{"compound": "AgMgGaSe3", "space_group": "Cm, monoclinic", "system": "(51-2) slab", "method": "r2SCAN+rVV10", "E_surf [J m⁻²]": 0.52}
{"compound": "Pd13B2", "space_group": "P-1, triclinic", "system": "(010) slab", "method": "r²SCAN", "E_surf [J m⁻²]": 1.71}
{"compound": "In7Ga24SiN32", "space_group": "P-43m, cubic", "system": "(110) slab", "method": "r²SCAN", "E_surf [J m⁻²]": 1.76}
{"compound": "TlSc11Al12N24", "space_group": "Pm, monoclinic", "system": "(10-1) slab", "method": "r²SCAN", "E_surf [J m⁻²]": 1.80}
{"compound": "ThFe3Al2", "space_group": "Cmmm, orthorhombic", "system": "(010) slab", "method": "r²SCAN", "E_surf [J m⁻²]": 1.83}
{"compound": "BaCu2O2", "space_group": "I41/amd, tetragonal", "system": "(100) slab", "method": "GGA-PBEsol", "E_surf [J m⁻²]": 0.60}
{"compound": "Gd2PdAl3", "space_group": "P21/m, monoclinic", "system": "(10-1) slab", "method": "r²SCAN", "E_surf [J m⁻²]": 1.08}
{"compound": "BaY6Si3B6O24F2", "space_group": "P3m1, trigonal", "system": "(11-21) slab", "method": "r²SCAN", "remark": "may be polar", "E_surf [J m⁻²]": 1.49}
{"compound": "FeGa15Si16O48", "space_group": "P31m, trigonal", "system": "(10-10) slab", "method": "r²SCAN", "E_surf [J m⁻²]": 1.35}
{"compound": "CrAs", "space_group": "P63/mmc, hexagonal", "system": "(10-11) slab", "method": "r²SCAN", "E_surf [J m⁻²]": 1.40}
{"compound": "Y5Si4", "space_group": "P41212, tetragonal", "system": "(102) slab", "method": "r²SCAN", "E_surf [J m⁻²]": 1.28}
{"compound": "Lu2Sn2O7", "space_group": "Fd-3m", "system": "(110) surface", "method": "r²SCAN", "E_surf [J m⁻²]": 1.41}
{"compound": "RbAlTe2", "space_group": "I4/mcm, tetragonal", "system": "(211) slab", "method": "r2SCAN+rVV10", "E_surf [J m⁻²]": 0.35}
{"compound": "Ir3Al2C", "space_group": "P4132", "system": "(110) surface", "method": "r²SCAN", "E_surf [J m⁻²]": 1.11}
{"compound": "Ca2AuN", "space_group": "Cmcm, orthorhombic", "system": "(150) slab", "method": "r²SCAN", "E_surf [J m⁻²]": 0.69}
{"compound": "In4Sb2S9", "space_group": "P21/m", "system": "(100) surface", "method": "r2SCAN+rVV10", "E_surf [J m⁻²]": 0.43}
{"compound": "BePt7(SO4)8", "space_group": "P-1, triclinic", "system": "(010) slab", "method": "r²SCAN", "E_surf [J m⁻²]": 0.58}
{"compound": "La3AuO", "space_group": "Pm-3m, cubic", "system": "(110) slab", "method": "r2SCAN+rVV10", "E_surf [J m⁻²]": 1.14}
{"compound": "La5Al2", "space_group": "C2/c, monoclinic", "system": "(11-3) slab", "method": "r²SCAN", "E_surf [J m⁻²]": 0.87}
{"compound": "Li3VO4", "space_group": "Pmn21, orthorhombic", "system": "(010) slab", "method": "r²SCAN", "E_surf [J m⁻²]": 0.51}
{"compound": "LaRh3", "space_group": "P63/mmc", "system": "(10-11) surface", "method": "r²SCAN", "E_surf [J m⁻²]": 1.73}
{"compound": "AgZn2GaS4", "space_group": "I-42m, tetragonal", "system": "(001) slab", "method": "r2SCAN+rVV10", "E_surf [J m⁻²]": 0.77}
{"compound": "Na2CuTaSe4", "space_group": "Fddd, orthorhombic", "system": "(011) slab", "method": "r²SCAN", "remark": "perhaps lowered by a distortion", "E_surf [J m⁻²]": 0.10}
{"compound": "LuAgGe", "space_group": "P-62m, hexagonal", "system": "(10-11) slab", "method": "r²SCAN", "E_surf [J m⁻²]": 1.37}